DFT results

compound; symmetry; functional; remark; E_f [eV per atom]
LaYMn2Co2P4; C222, orthorhombic; rev-vdW-DF2; doubtful: it includes the strain energy of another functional's geometry; -1.02
WRh2; Cmcm, orthorhombic; DFT-PBEsol; -; -0.24
K7TaO6; R3; DFT-PBEsol; -; -1.66
AgHgBi2As2; Pm, monoclinic; PET-OMat-S (machine-learned potential); -; 0.12
Ta4GaAlC2; P-6m2, hexagonal; WC; doubtful: it includes the strain energy of another functional's geometry; -0.58
Ca2LaRuO6; P-1; DFT (LDA); "not the ground state; doubtful: it includes the strain energy of another functional's geometry"; -2.71
Bi2SO6; C2/c, monoclinic; DFT-PBEsol; -; -1.46
Pb3SnS3Se; R3m, rhombohedral; BEEF-vdW; doubtful: it includes the strain energy of another functional's geometry; -0.55
ordered Mo0.5W0.5Pt5; C2/m, monoclinic; DFT-PBEsol; -; -0.22
CdMn2SnO6; R3, rhombohedral; DFT-PBEsol; -; -1.54
SrCaPI; R3m, rhombohedral; DFT-PBEsol; -; -1.51
Ga2Al3P3Sb2; R3m; r2SCAN+rVV10+SOC; doubtful: it includes the strain energy of another functional's geometry; -0.40
SrMnCoP2; I-4m2, tetragonal; DFT-HSE06; -; -0.41
Ta2V3Cu; R-3m, rhombohedral; PET-OMat-S (machine-learned potential); -; 0.00
ZnV2Te4; C2/m, monoclinic; r2SCAN+rVV10; doubtful: it includes the strain energy of another functional's geometry; -0.47
Mo6RuCu; Pm-3, cubic; DFT-PBEsol; -; 0.09
SrSiSO6; P312; DFT-r2SCAN; -; -2.19
Pb4Se3Te; Cmmm; optB88-vdW; doubtful: it includes the strain energy of another functional's geometry; -0.54
BaCdPt2Ga; I-4m2, tetragonal; OFR2; -; -0.65
AcCuF6; C2/m, monoclinic; DFT-r2SCAN; -; -3.13
TaNbPdNi; P4mm, tetragonal; OFR2; -; -0.26
Hf3ScPd2Au6; I4mm, tetragonal; DFT-PBEsol; -; -0.76
YTaN2; P6_3/mmc, hexagonal; DFT-HSE06; -; -1.56
Hf2SnPbO8; C2, monoclinic; MACE-MPA-0 (machine-learned potential); doubtful; -2.48